Calculated properties

Crystal  Symmetry  System  Functional  Remark  Result
monoclinic ZrO2  P21/c  Ti_Zr-F_i, charge -2, spin 1/2, about C1 symmetry, nucleus: O with 1 Ti at 2.00 Å and 2 Zr at 2.03 to 2.04 Å, 2.0 Å from the atom with the most spin  r²SCAN on HSE06 geometries  in a test radical the isotropic part was over 25% off the all-electron value  Fermi contact hyperfine coupling a_iso of ¹⁷O 2.35 MHz; ¹⁷O anisotropic HFCC A_aniso (A∥ = A_iso + 2A_aniso) -2.11 MHz
amorphous Ga-Zn oxide (Ga:Zn = 1:5)  -  Zn atom (bonded to 4 O; 2.88 Å from the defect) at interstitial H (charge -1; as a hydroxyl; nearest metals Zn at 2.3 Å, Zn at 2.3 Å, Zn at 2.4 Å, Zn at 2.6 Å and Zn at 2.9 Å)  DFT-r2SCAN  not checked against measurements; a learned potential made the glass; it may ionize in a larger cell; metals trap two of the electrons, and in HSE06 such forms are almost never as stable as charge +1; includes a lasting rearrangement of the glass; without the cell's charged background, about 0.2 eV higher per unit of positive charge; with the core hole its sign may differ  initial-state contribution to the Zn 1s binding energy shift from the average over Zn atoms in the defect-free film -0.15 eV; initial-state Zn 1s core-level binding energy shift relative to the same atom in the defect-free structure 0.29 eV
α-quartz GeO2  P3121  nickel interstitial migration, path: the lowest for long-range travel along one line, charge +2  DFT-PBEsol  a rival form or path lies close; the supercell may bias an open shell's anisotropy; not checked against measurements  dE_m/dε for in-plane biaxial strain, (001) plane (ε > 0 in tension) -12 meV/%; smallest signed change in migration barrier per unit tensile strain over all orientations, uniaxial stress along [100] -17 meV/%; (∂E_m/∂ε)_max over orientations, uniaxial stress along [100], tension positive 22 meV/%
Ge_2O≡Ge• dangling bond with added NH2, near the Al2O3/Ge(001) interface  -  0.8 Å deep in Ge, interface 1, top Al2O3/Ge(001) interface  DFT-HSE06  one site in one model; the site was built around H, so may be tight; a lower structure may be missing; the passivant also bonds to other atoms; not checked against measurements  energy of the passivation reaction with N2 and H2 molecules as atom reservoirs, Fermi level at the mid-gap of Ge, exothermic < 0 -1.75 eV; passivation energy with NH3, releasing 1/2 H2 (negative if exothermic, Fermi level at Ge midgap) -0.63 eV
LaF3 (0001)  -  ligand transfer F* + Al(C2H5)3 → C2H5* + AlF(C2H5)2, which hands C2H5 to a top La atom (originally bonded to 9 F), in-plane supercell area: 1.33 nm2  rev-vdW-DF2//r²SCAN+rVV10  not checked against measurements  pre-reaction adsorption energy, negative for a bound state -1.35 eV; ΔE_r from isolated reactants to desorbed products 0.86 eV; reaction energy before product desorption, relative to the separated reactants -0.19 eV; desorption energy of the gaseous reaction product 1.05 eV
α-cristobalite SiO2(101) with 4.9 OCH3 per nm²  -  Cl atom (in CH3AlCl; bonded to Al) of reacted AlMe2Cl (split into CH3AlCl (on O) and C2H6 (with CH3 from the slab, with no bond to the surface)), coverage 0.61 per nm²  PBEsol ΔSCF on r²SCAN+rVV10 geometries  its lab check passed, but had no case like this; other products may be lower  Cl 2p3/2 binding energy (referenced to the vacuum level of the adsorbate-free surface, calibrated to one measured line) 203.33 eV
reaction Ru(Me-amd)2(CO)2* → Ru(Me-amd)2(CO)* + CO* on Ru(10-15) precovered with 10.6 B per nm²  -  1.69 nm² cell, Me-amd: N,N'-dimethylacetamidinate  r²SCAN+rVV10//rev-vdW-DF2  the same calculation in rev-vdW-DF2 missed its lab check on clean surfaces' barriers; the barrier may be far too high, as the path may not begin at the reactant's lowest pose; the saddle has no imaginary mode on a rigid slab; the surface itself rearranges; the search may have missed a lower arrangement of the layer  transition-state energy relative to the gas-phase reactant -3.41 eV
bare Cu(111)  -  reaction CCTBA → CO* + C11H10Co2O5* (dissociative adsorption), 0.88 nm² cell  rev-vdW-DF2//r²SCAN+rVV10  not checked against measurements  reaction energy ΔE, separated reactants → product -1.69 eV
corundum (Al2O3)  -  Mo_Al center, spin magnetic moments of 1 and 0 μB in charge states -2 and -3, respectively  DD-r²SCAN  such values missed their lab check  vertical optical transition energy for electron ionization at q = -3 2.08 eV; vertical emission energy for radiative hole capture at charge state -3 8.07 eV
SiH3OCH3* on Si-terminated HfSi(210) (cell axes b < c < a)  -  -  detailed balance with unit sticking on optB88-vdW//rev-vdW-DF2  the same calculation in rev-vdW-DF2 missed its lab check on binding energies  log10 k_des(200 °C) in s⁻¹ 0.7; log10 k_des(300 °C) in s⁻¹ 3.6; log10 k_des(400 °C) in s⁻¹ 5.6
amorphous HfO2 with a surface OH density of 6.7 nm⁻²  -  band of the bend of OH bonded to two Hf (mixed with the antisymmetric Hf-O stretch of OH bonded to two Hf; the 3rd highest in wavenumber of 4 such; one mode per cell) at the reacting site after the step O-H* + HfCl4 → O-HfCl3* + HCl, slab model with a cell area of 1.2 nm²  r²SCAN+rVV10  not checked against measurements; one small patch, and a learned potential made the glass; the product may have lower forms  IR band intensity per simulation cell (electric field along the surface normal) 11 km/mol
short-circuited Ru(0001)/Hf0.5Zr0.5O2(111)/Ru(0001) capacitor with a polar Pca2_1 film  -  6 cation planes thick, ordered alloy, hcp Ru strained to fit the film, abrupt single-domain model, polarization counted from cubic fluorite, with Mg in place of all the outermost cations and 1 O removed for each outermost cation at its top interface, polarized toward the top interface, at the interface that the polarization points toward  r²SCAN+rVV10  not checked against measurements; the film reconstructed here  height of the first electrode layer above the film's outermost cations 2.63 Å; buckling of the first electrode layer 0.20 Å; area-normalized Bader charge of the adjacent half-electrode -2.25 e/nm²
ferroelectric SrBi2Ta2O9  -  Ga_Ta center  DD-RSH-CAM  -  trap depth E_c − E_t (+2/+1) 3.67 eV; trap depth E_c − E_t (+1/-2) 2.89 eV
amorphous InGaZnO_x (In/Ga/Zn molar ratio 10/1/1)  -  O atom (of a hydroxyl; neighbours In at 2.19 Å (which has 6 O), In at 2.39 Å (6 O), In at 2.42 Å (6 O); H at 0.972 Å; 0.97 Å from the defect) at interstitial H (charge -1; as a hydroxyl; nearest metals In at 2.5 Å, In at 2.6 Å, In at 2.7 Å, In at 2.7 Å and In at 3.0 Å)  LAK ΔSCF on r²SCAN geometries  a learned potential made the glass; it may ionize in a larger cell; metals trap two of the electrons, and in HSE06 such forms are almost never as stable as charge +1; includes a lasting rearrangement of the glass; without the cell's charged background, about 0.2 eV higher per unit of positive charge  O 1s core-level binding energy shift relative to the O average in the defect-free film 1.17 eV
Ti2CN  I41/amd  Cl_i center, kick-out configuration with Cl on the C site, in equilibrium with 1 bar HCl and 1 bar H2, provided no compound precipitates  RPBE on rescaled r²SCAN geometries  not checked against measurements; the lowest interstitial has a host atom off its site, which may take a high barrier to reach; in the undisturbed crystal it would dissolve less, bind to vacancies much more strongly and perhaps move faster; the small cell strains the interstitial, raising its energy  common logarithm of the equilibrium Cl-to-host atom ratio in solid solution at 100 °C -104.3; common logarithm of the equilibrium Cl-to-host atom ratio in solid solution at 400 °C -60.0; common logarithm of the equilibrium Cl-to-host atom ratio in solid solution at 800 °C -39.4
Mo(110) (clean)  -  band of the C-H stretch of CH bonded to two C and Ru (5 modes per cell) at the reacting site after the step RuCp2 → Ru(C5H5)* + C5H5*, slab model with a cell area of 1.1 nm²  DFT-PBEsol  such values missed their lab check in r2SCAN+rVV10; the product may have lower forms  intensity-weighted ⟨ν̃_harm⟩ 3162 1/cm
the reactant complex of the gas-phase protolysis Nb(OH)3Cl2 + H2O → Nb(OH)4Cl + HCl  -  singlet  ωB97X-D3(BJ)  -  r(H–Cl) for the bond made in the reaction 2.58 Å; MBO of the H–Cl bond that forms in the reaction 0.03
amorphous GaZnO_x (Ga/Zn = 2/1)  -  O atom (bonded to 2 Ga and 1 Zn; 3.73 Å from the defect) at an O vacancy with one H 2.5 Å away (charge -1; as H on metal; the missing O was bonded to 2 Ga and 2 Zn; the metals nearest to the vacant site are Zn at 1.6 Å, Ga at 2.1 Å, Ga at 2.2 Å, Zn at 2.4 Å and Ga at 3.6 Å)  HSE06 on r²SCAN geometries  such values missed their lab check; a learned potential made the glass; metals trap two of the electrons; the sign means little, as η is near 1  C_Q (e²qQ/h) of ¹⁷O -4.73 MHz
clean (101) face of TiO2 in the anatase structure  -  F atom (bonded to Ti of the surface; F-surface Ti 1.95 Å) of reacted NF3 (split into NO (with O from the slab, with no bond to the surface) and 3 × F (on Ti)), 0.86 nm⁻² coverage  r²SCAN+rVV10  other products may be lower  height above the topmost non-hydrogen atom of the adsorbate-free surface 1.2 Å
amorphous InZnO_x (In/Zn = 1/2)  -  Zn atom (bonded to 4 O; 3.95 Å from the defect) at an O vacancy with one H 3.9 Å away (charge -1; as H on metal; the missing O was bonded to 1 In and 3 Zn; the metals nearest to the vacant site are In at 1.7 Å, Zn at 1.8 Å, In at 2.4 Å, In at 2.5 Å and Zn at 3.2 Å)  HSE06 on r²SCAN geometries  such values missed their lab check; a learned potential made the glass; it may ionize in a larger cell; metals trap two of the electrons, and in HSE06 such forms are almost never as stable as charge +1; includes a lasting rearrangement of the glass  electric quadrupole interaction constant C_Q(⁶⁷Zn) 16.9 MHz
amorphous InGaZnO_x (In/Ga/Zn molar ratio 1/1/4)  -  O atom (bonded to 1 Ga and 2 Zn; 2.54 Å from the defect) at an O vacancy with one H 3.6 Å away (charge -1; as H on metal; the missing O was bonded to 2 In and 2 Zn; the metals nearest to the vacant site are In at 1.8 Å, In at 2.1 Å, Zn at 2.3 Å, Zn at 2.4 Å and In at 3.5 Å)  LAK on r²SCAN geometries  such values missed their lab check; a learned potential made the glass; it may ionize in a larger cell; metals trap two of the electrons, and in HSE06 such forms are almost never as stable as charge +1  C_Q (e²qQ/h) of ¹⁷O 4.48 MHz
4H-SiC  P63mc  Be on C's site, 4H polytype, charge +1, spin 3/2, on the quasi-cubic site of C, about C3v symmetry, nucleus: Si with 4 C at 1.87 to 1.89 Å, 4.79 Å from the atom with the most spin, mean of 6 alike  DD-PBE0 on HSE06 geometries  this charge is never the stable one  atomic spin population (Voronoi partitioning) 0.014 electrons
W  Im-3m  ordered alloy with Li substituting for 1 of 16 W atoms, charge-neutral W15Li cell with Pm-3m symmetry, uniaxial tensile loading along [100], all other stress components relaxed to zero  DFT-r2SCAN  -  separation of the neighboring tungsten atoms pulled apart most under tensile loading to 0% strain 3.156 Å; separation of the neighboring tungsten atoms pulled apart most under tensile loading to 1% strain 3.191 Å; separation of the neighboring tungsten atoms pulled apart most under tensile loading to 2.5% strain 3.244 Å; separation of the neighboring tungsten atoms pulled apart most under tensile loading to 5% strain 3.334 Å; separation of the neighboring tungsten atoms pulled apart most under tensile loading to 7.5% strain 3.424 Å; separation of the neighboring tungsten atoms pulled apart most under tensile loading to 10% strain 3.511 Å
gas-phase protolysis TaH3Cp2 + HCOOH → TaH2(HCOO)Cp2 + H2  -  -  PBE0-D3(BJ)//ωB97X-D3(BJ)  the same calculation in ωB97M-V missed its lab check on transition metals' reaction enthalpies  ΔH of reaction at 298 K -42.6 kJ mol⁻¹
reactant complex of the gas-phase oxidative addition MoHCp(CO)2 + N2H4 → MoH(NH2)2Cp(CO)2  -  singlet state  ωB97M-V//ωB97X-D3(BJ)  not checked against measurements  enthalpy at 298 K with respect to the infinitely separated reactants -142.0 kJ mol⁻¹
polar Pca2₁ ZrO2 containing Er on 6.25% of cation sites together with compensating O-site vacancies on 1.56% of O sites  -  (001) film, equibiaxial strain 0%, one SQS realization (Zr30Er2O63), lowest unconstrained path found for polarization switching in 32 f.u.  HSE06 on r²SCAN+rVV10 geometries  4f levels left out  calculated VBM–CBM gap (at the transition state) 5.3 eV
Zr-substituted 2H-MoS2 (P63/mmc, 4.17% of Mo replaced, N_Zr = 7.7×10²⁰ cm⁻³)  -  layered bulk, neutral dopants in a periodic supercell, undoped r2SCAN+rVV10 lattice parameters, without SOC  r²SCAN on r²SCAN+rVV10 geometries  not checked against measurements; its carriers just fill a band of the ordered array, and might be free in a random alloy  calculated doping-induced band gap change between the host-like band edges -0.080 eV
melt-quenched amorphous InGaZnO4 (quench rate 270 K/ps)  -  H atom (neighbours In at 1.88 Å (which has 5 O), Ga at 2.08 Å (3 O), In at 2.32 Å (3 O); nearest O at 2.72 and 2.74 Å) at an O vacancy holding one H (charge 0; as H on metal; the missing O was bonded to 2 In and 1 Ga; nearest metals In at 2.0 Å, In at 2.1 Å, Ga at 2.2 Å, Ga at 3.4 Å and In at 3.5 Å)  DFT-r2SCAN  not checked against measurements; a learned potential made the glass; the structure isn't a minimum in HSE06; this form is never the stable one in HSE06  ¹H isotropic hyperfine parameter a 184 MHz; A_min(¹H) (hyperfine principal value of smallest magnitude) 177 MHz; middle eigenvalue of the ¹H hyperfine matrix (ordered by magnitude) 178 MHz; A_max(¹H) (hyperfine principal value of largest magnitude) 196 MHz
SnS-type monolayer of Sn2STe (Sn and S above, Sn and Te below)  -  nonpolar reference, at the polar phase's lattice  DFT (LDA)  not checked against measurements; the gap closes away from the polar form, so it's sensitive to the k-mesh  relative energy E_rel with the polar configuration as reference 90.98 meV per 4-atom cell
Se adsorbed on free-standing monolayer 1T-ZrSe2  -  -  dielectric-dependent range-separated hybrid r²SCAN  one charge is never the lowest in HSE06 (negative U); a charge is only barely stable; such values missed their lab check  trap level E_t − E_v (+2/+1) 0.23 eV; trap depth E_c − E_t (+2/+1) 1.59 eV; (+2/+1) transition level referenced to vacuum -6.26 eV
gaseous Cr(CO)5(NH3)  -  name: amminepentacarbonylchromium  ωB97X-D3(BJ)  -  Hirshfeld atomic charge of Cr 0.20 e; lowest Hirshfeld charge on any carbonyl ligand -0.13 e; highest Hirshfeld charge on any carbonyl ligand -0.07 e; ammine ligand charge (Hirshfeld) 0.23 e
Pd(111) with adsorbed F2 and no other surface species or termination layer  -  coverage 0.95 per nm², reacted: split into 2 × F (on Pd), 1 F-F bond opened  RPBE  -  d_min(F_ads-Pd_surf) 2.28 Å